Computed values

With HSE06, we obtain for Ca2MnBr6 (space group C2/m, No. 12) (remark: doubtful) a hole mass (harmonic mean over directions) of 1.049 m_e.